First-principles data

Q: What does transition-state theory on HSE06-D3(BJ)//r2SCAN+rVV10 give for the reaction [C2H3O2]* + MoO2Cl2 → Cl* + [C2H3O2]MoO2Cl at a full inhibitor layer of acetic acid (bound by AcOH + NH2* → C2H3O2* + NH3; 4.3 per nm²) on amorphous Si₃N₄ with 4.3×10¹⁴ cm⁻² NH₂ and 4.3×10¹⁴ cm⁻² NH (1.16 nm² surface unit cell, gas-phase pressure of 10 Pa) (remark: not checked against measurements; from a constrained structure, not a true saddle; its edge-sharing tetrahedra may be unusually reactive; one patch of a glass that a learned potential made; the slab has a lower form; with estimated vibrations)?
A: The log10 of the rate constant from the adsorbed state in s⁻¹ at 400 °C is -2.8.

Q: What does transition-state theory on rev-vdW-DF2//r2SCAN+rVV10 give for the reaction PH2(tBu) → PH(tBu)* + H* (opening one of the surface's Si-O bonds; PH2(tBu) = (tert-butyl)phosphine) on dried amorphous SiO2, with strained, exposed Si and 1.4 free OH per nm² (1.45 nm² cell, gas at 10 Pa) (remark: this method missed its lab check on sticking probabilities; one patch of a glass that a learned potential made; the slab has a lower form; with estimated vibrations)?
A: The log10 of the rate constant from the adsorbed state in s⁻¹ at 250 °C is 1.0.

Q: What does transition-state theory on HSE06-D3(BJ)//r2SCAN+rVV10 give for the reaction O-[C5H15N2Si]* + MoO2Cl2 → O-MoO2Cl* + [C5H15N2Si]Cl at a full inhibitor layer of tris(dimethylamino)(methyl)silane (bound by SiMe(NMe2)3 + H* → SiC5H15N2* + C2H7N; 1.8 per nm²), less one molecule per cell, on amorphous Al₂O₃ with 7.2×10¹⁴ OH/cm² (1.11 nm² surface unit cell, gas-phase pressure of 10 Pa) (remark: not checked against measurements; an unconfirmed saddle; one patch of a glass that a learned potential made; the slab has a lower form; with estimated vibrations)?
A: The log10 of the rate constant from the adsorbed state in s⁻¹ at 400 °C is 4.5.

Q: What does transition-state theory on rev-vdW-DF2//r2SCAN+rVV10 give for the reaction O-[C5H13O2Si]* + MoO2Cl2 → O-MoO2Cl* + [C5H13O2Si]Cl at a full inhibitor layer of trimethoxy(propyl)silane (bound by Si(nPr)(OMe)3 + H* → SiC5H13O2* + CH4O; 1.8 per nm²) on O-terminated TiN(111) with 1 ML O on the sites of the next N layer and H on 1/3 of the O atoms (1.62 nm² surface unit cell, gas-phase pressure of 10 Pa) (remark: not checked against measurements; a surface atom is drawn up, over an unknown barrier; from a constrained structure, not a true saddle; other bonds change too; the adsorbed precursor is ionized, so this holds only at about one per cell; with estimated vibrations)?
A: The log10 of the rate constant from the adsorbed state in s⁻¹ at 400 °C is 4.3.